With RPBE, we obtain for the D022 Al3Nb(112) / 7.3 O atoms per nm² / D022 Al3Nb(112) junction (listed from the bottom up, close-packed rows parallel, the two leads aligned) (remark: the same calculation in r2SCAN missed its lab check; an idealized interface) an interface-stack work of separation, weakest plane of 1.34 J/m^2.
Calculations on interstitial O in an W(110)-electroded amorphous HfO2 stack with an areal O excess of 6.2 nm⁻² (1.3 Å from the outermost electrode layer at interface 1, areal density 8.8×10¹³ cm⁻²) with DFT-PBEsol (remark: one site in one model; includes a wider rearrangement of the stack; only its sign was checked against measurements) yield an electron barrier shift (positive for an increase in effective work function) of -0.04 eV.
With r2SCAN+rVV10, we obtain for the reaction O-Mo(NMe2)3* + H2O → O-Mo(NMe2)2(OH)* + HNMe2 (co-reactant's ligand exchange; following O-H* + Mo(NMe2)4 → O-Mo(NMe2)3* + HNMe2; the grafted Mo is bonded to one O of the surface) on α-cristobalite SiO2(101) with 4.9 single Si-OH groups per nm² (1.63 nm² supercell) a lower bound on the imaginary mode frequency at the first-order saddle point of 300 cm-1.
Calculations on an inhibitor layer of diethyl disulfide (bound by Et2S2 → 2 C2H5S*) on bare tungsten(110) (surface cell area 1.48 nm²) with rev-vdW-DF2//r2SCAN+rVV10 (remark: r2SCAN+rVV10 missed its lab check on layers' densities and losses) yield a number of molecules per unit area at saturation (until sites run out or further molecules gain over 2.1 eV less than the first) of 2.7 molecules per nm².
Calculations on an isolated pair of neutral Nb and Xe atoms (lowest electronic state found, relative to the separate atoms) with scalar-relativistic r2SCAN (remark: not checked against measurements) yield an interatomic potential energy U(r) at r = 0.8 Å of 642.2 eV, an interatomic potential energy U(r) at r = 0.9 Å of 412.8 eV, an interatomic potential energy U(r) at r = 1 Å of 275.7 eV, an interatomic potential energy U(r) at r = 1.1 Å of 187.6 eV, an interatomic potential energy U(r) at r = 1.2 Å of 129.3 eV and an interatomic potential energy U(r) at r = 1.3 Å of 90.05 eV.
With DFT-r2SCAN, we obtain for an O atom (bonded to 3 In and 1 Ga; 3.59 Å from the defect) at an O vacancy holding one H (charge +1; as H on metal; the missing O was bonded to 1 In and 2 Ga; nearest metals Ga at 2.1 Å, Ga at 2.5 Å, In at 3.1 Å, Ga at 3.2 Å and Ga at 3.6 Å) in amorphous In-Ga oxide (In:Ga = 2:1) (remark: such values missed their lab check; a learned potential made the glass) a ¹⁷O quadrupolar coupling constant C_Q of -1.97 MHz and an asymmetry parameter η of the electric field gradient tensor of 0.61.
With ωB97M-V//ωB97X-D3(BJ), we obtain for the gas-phase dissociation Nb(NtBu)(OH)3⁺ → Nb(OH)3 + NtBu⁺ (rearranged) (remark: not checked against measurements; a ground state's spin is unsure) an energy change on dissociation at 0 K of 3.18 eV.
Calculations on O_i in Nb (Im-3m) (most stable position, O coordination: 6 Nb, O source: O2(g)) with DFT-r2SCAN (remark: this method missed its lab check on heats of solution) yield a solution energy E_sol excluding zero-point energy of -4.33 eV and an E_sol (with ZPE) of -4.30 eV.
Calculations on the ligand transfer O* + NbF5 → O-NbF4* + F*, which hands F to a top Ti atom (originally bonded to 5 O) on clean (101) surface of anatase TiO2 (1.55 nm² supercell) with transition-state theory on rev-vdW-DF2//r2SCAN+rVV10 (remark: not checked against measurements; a higher saddle may lie on the way) yield a log10 of the kinetic constant in s⁻¹ for the adsorbed molecule passing over the barrier at 150 °C of 7.2, a log10 of the kinetic constant in s⁻¹ for the adsorbed molecule passing over the barrier at 250 °C of 8.2 and a log10 of the kinetic constant in s⁻¹ for the adsorbed molecule passing over the barrier at 350 °C of 8.9.
With PBEsol on HSE06 geometries, we obtain for Cd on Si's site in diamond cubic Si (Fd-3m) (charge +1, spin 3/2, about Td symmetry, nucleus: Si with 4 Si at 2.35 to 2.36 Å, 9.73 Å from the atom with the most spin, mean of 12 alike) (remark: the isotropic part lacks core polarization) an A_iso(²⁹Si) of -0.38 MHz and a b(²⁹Si) (A∥ = a + 2b) of -0.51 MHz.
With DFT-PBEsol, we obtain for Sc-doped wurtzite GaN with Sc on 50% of cation sites ((0001) film, ε_xx = ε_yy = +2%, single SQS cell (Ga24Sc24N48)) (remark: not checked against measurements) a unit-cell dimension a of 3.448 Å and a cell parameter c of 4.891 Å.
Calculations on a Cl atom (bonded to Si of the surface; one of 2 alike) of reacted WCl6 (split into Cl4W (on Ni and Si) and 2 × Cl (on Si)) on bare NiSi(010), in the setting Pnma, whose b is the shortest axis (coverage 0.89 per nm²) with PBEsol ΔSCF on r2SCAN+rVV10 geometries (remark: not checked against measurements; the thin slab distorts; the surface is metastable, as it has a lower form; other products may be lower) yield a Cl 2p3/2 core-electron binding energy shift (ΔCEBE) relative to Cl bound to W in an isolated WCl6 molecule once the adsorbate-free substrate's work function is added of -2.39 eV.
Calculations on an O atom (neighbours Ga at 1.84 Å (which has 5 O), Zn at 1.88 Å (4 O), In at 2.09 Å (5 O); 2.75 Å from the defect) at interstitial H (charge -1; as H on metal; nearest metals In at 1.9 Å, In at 1.9 Å, Ga at 3.2 Å, Ga at 3.2 Å and Zn at 3.3 Å) in amorphous InGaZnO4 of low density (4.75 g/cm³) with LAK ΔSCF on r2SCAN geometries (remark: not checked against measurements; a learned potential made the glass; usually not the lowest form at this charge; includes a lasting rearrangement of the glass; without the cell's charged background, about 0.2 eV higher per unit of positive charge) yield a core-electron binding energy shift ΔCEBE of O 1s from the O mean in the defect-free film of -0.79 eV.
Calculations on Mo(CO)6 adsorbed on NH2/NH3-terminated AlN(0001), with NH2 on 3/4 and NH3 on 1/4 of the topmost Al atoms (surface cell area 1.00 nm²) with rev-vdW-DF2//r2SCAN+rVV10 (remark: not checked against measurements; the polar slab has an unscreened field) yield a molecular adsorption energy, E(surface + molecule) − E(surface) − E(molecule) of -0.35 eV.
Calculations on tetrakis(dimethylamido)hafnium adsorbed on a full inhibitor layer of hexanethiol (bound by HexSH → C6H13S* + ½ H2; 5.7 per nm²), less one molecule per cell, on bare ruthenium(0001) (surface cell area 1.57 nm²) with optB88-vdW//r2SCAN+rVV10 (remark: not checked against measurements) yield a molecular adsorption energy, E(surface + molecule) − E(surface) − E(molecule) of -0.96 eV.
Calculations on a shorted capacitor of polar (Pca21) Hf0.5Zr0.5O2 (001) between Nb-ended NbN(111) electrodes (8 cation planes thick, ordered alloy, rock-salt NbN strained to fit the film, abrupt single-domain model, polarization counted from cubic fluorite) with PBEsol on r2SCAN+rVV10 geometries (remark: the same calculation in r2SCAN+rVV10 missed its lab check; an electrode reconstructed; a band edge may be pinned at the Fermi level; includes any change in the interface's bonding) yield a Φ_n(P away from electrode) − Φ_n(P toward electrode) of 0.49 eV.
Calculations on the B-O bond-breaking reaction of water with the borosilicate glass model B(OH)F-OSi(OH)3 in aqueous solution (aided by H3PO4) (microsolvated by 3 extra waters, 1 mol/L etchant, associative route) with ωB97M-V/SMD//B3LYP-D4 (remark: this method missed its lab check) yield an electronic energy of the pre-reaction complex with respect to the separated reactants of -54.7 kJ mol⁻¹, an electronic energy of the first saddle point (B–O bond formation) measured from the separated reactants of -47.2 kJ mol⁻¹, a ΔE_elec of the first intermediate (adduct) vs. separated reactants of -67.9 kJ mol⁻¹, an electronic energy of TS2 (H transfer) relative to the separated reactants of -63.8 kJ mol⁻¹, a ΔE_elec of INT2 (adduct) vs. separated reactants of -63.5 kJ mol⁻¹ and a relative electronic energy of TS3 (B–O scission with H transfer, separated reactants = 0) of -28.8 kJ mol⁻¹.
With r2SCAN+rVV10 on rev-vdW-DF2 geometries, we obtain for an ordered monolayer of the amine C18H39N (R-NH2 → RNH2*, R = octadecyl) on bare TiN(100) (remark: not checked against measurements; a small difference, which magnifies errors) an incremental reaction energy per added molecule (3.20 → 3.74 nm⁻², negative if exothermic) of -2.2 eV and an incremental reaction energy per added molecule (3.74 → 4.48 nm⁻², negative if exothermic) of -2.1 eV.
Calculations on SiH2Cl2 adsorbed on bare Pd(111) (coverage 0.95 per nm², reacted: split into SiCl2 (on Pd) and 2 × H (on Pd), 2 Si-H bonds opened) with rev-vdW-DF2 (remark: the same calculation in r2SCAN+rVV10 missed its lab check) yield a reactive adsorption energy from the gas (negative if exothermic) of -3.00 eV.
With LAK on r2SCAN geometries, we obtain for indium-doped SiGe (F-43m) with a dopant concentration of 7.3×10²⁰ atoms/cm³ (3.12% of the germanium replaced) (atomically ordered alloy, neutral dopants on a regular lattice, r2SCAN cell of the dopant-free crystal, SOC off) (remark: not checked against measurements) a hole Fermi energy (E_v − E_F) with the acceptors replaced by host atoms and their holes compensated by jellium of 0.289 eV.
With DD-r2SCAN, we obtain for the (B_Si–V_C) defect complex in 4H-SiC (on a hexagonal C lattice site and a quasi-cubic Si lattice site, total spin moment 1 μB in the 0 charge state and 0 μB in the -1 charge state) (remark: such barriers missed their lab check, and real ones can be far lower) a classical barrier for electron capture at charge state 0 (configuration-coordinate diagram) of 0.06 eV and an electron capture barrier from Marcus theory (initial charge state 0) of 0.01 eV.
With r2SCAN+rVV10, we obtain for a Cl atom (in Cl4Mo; bonded to Mo, and to 3 Co of the surface) of reacted MoCl5 (split into Cl4Mo (on Co) and Cl (on Co)) on clean (0001) surface of cobalt (coverage 1.19 × 10¹⁴ cm⁻²) (remark: other products may be lower) a bond distance R(Cl–Mo) of 2.51 Å, a shortest Cl–Co_surf bond distance of 2.44 Å, a longest Cl–Co bond length to the surface of 2.67 Å and a Δz above the uppermost heavy atom of the adsorbate-free surface of 2.1 Å.
With transition-state theory on r2SCAN+rVV10 (no better than guessing on published processes), we obtain for the initial uptake of tricarbonyl(trimethylenemethane)ruthenium after the inhibitor (dimethylamino)trimethylsilane (100 Pa; a layer with a one-molecule gap in each cell wherever it stays) on bare Pt(111) versus amorphous SiO2 with 4.1 OH per nm² (precursor at 10 Pa) (remark: this method missed its lab check on sticking probabilities; first steps on ideal surfaces, not a film's selectivity; one patch of a glass that a learned potential made; the limits are for a further step that takes 1 s or no time; the reference surface relaxed to a lower form; the slab has a lower form; this approach missed its lab check on selectivity; uptake on Pt(111) may be too high; uptake on SiO2 is rough) a lower limit of log10 r_uptake(Pt(111)) − log10 r_uptake(SiO2) at 250 °C of 15.7 and an upper estimate of log10 of the uptake rate on Pt(111) relative to SiO2 at 250 °C of 17.4.
With RPBE//r2SCAN+rVV10, we obtain for the etch step PF3(g) → F (on 2 Mg) + PF2 (on 2 Mg and 1 O) (PF3 breaking its P-F bond) on clean (100) facet of MgO (cell area 1.41 nm²) (remark: not checked against measurements; the product is barely a minimum) an E(product) − E(separated reactants) of 0.39 eV.